Simulation summary

## monoclinic NiSnTe₃ in P2₁/m, monoclinic
r2SCAN+rVV10 results
cell volume per atom: 26.8 Å3/atom

## monoclinic Zn₂MnWS₆ in Pc, monoclinic
r2SCAN+rVV10 results
calculated smallest direct gap: 0.45 eV

## YMo4N5 in Pbcm, no spin
DFT (r2SCAN) results
calculated VBM–CBM gap: 0.00 eV

## NaYbScS3 in C2/m
hybrid DFT (HSE06) results
formation enthalpy: -2.02 eV per atom

## tetragonal ZrVSi in P4/nmm, tetragonal
DFT (r2SCAN) results
calculated VBM–CBM gap: 0.00 eV

## tetragonal Ag₂HgSiS₄ in I4̄, tetragonal
r2SCAN+rVV10 results
total magnetic moment per atom: 0.00 μB per atom

## triclinic FeSi₃P₅ in P1, triclinic
r2SCAN+rVV10 results
formation enthalpy: -0.23 eV per atom

## triclinic Au₂RuMoO₆ in P1, triclinic
DFT (r2SCAN) results
maximum atomic magnetic moment μ_max: 1.32 Bohr magnetons
magnetization: 0.07 T
magnitude of the spin polarisation P at the Fermi energy: 34 %
ferromagnetic stabilization energy relative to the lowest competing magnetic order: -48 meV per magnetic atom

## tetragonal Cu₃In₃Ga₂P₂S₆(110) surface in P4̄2c, tetragonal
r2SCAN+rVV10 results
surface energy γ: 0.95 J/m²

## cubic PaOs₃B in Pm3̄m, cubic
r2SCAN, from the elastic constants results
compressional wave speed in the polycrystal: 5.15 km s⁻¹
polycrystalline transverse sound velocity: 2.83 km s⁻¹
θ_D from the elastic constants C_ij: 380 K

## Cd2O(OH)F in C2/m
hybrid DFT (HSE06) results
calculated VBM–CBM gap: 1.52 eV

## NaScGaZr2N5 in P3m1
DFT (r2SCAN) results
G: 96 GPa
elastic modulus (E): 238 GPa

## trigonal CoF₂ in P3̄1m, trigonal
r2SCAN+U results
density ρ: 4.69 g/cm3
signed distance to the hull of all other phases (positive above): 31 meV/atom
experiment: CoF2 (tetragonal, P42/mnm): density = 4.46 g/cm³

## tetragonal MnFe₅Pt₂ in P4̄m2, tetragonal
DFT (r2SCAN) results
maximum atomic magnetic moment μ_max: 3.41 Bohr magnetons
magnetization: 2.07 T
magnitude of the spin polarisation P at the Fermi energy: 44 %
ferromagnetic stabilization energy relative to the lowest competing magnetic order: 74 meV per magnetic atom

## monoclinic CuSiO in C2, monoclinic
DFT (r2SCAN) results
formation enthalpy: -1.43 eV per atom

## tetragonal Ni₂ZrO₄ in P4̄m2, tetragonal
r2SCAN+U results
cell volume per atom: 11.4 Å3/atom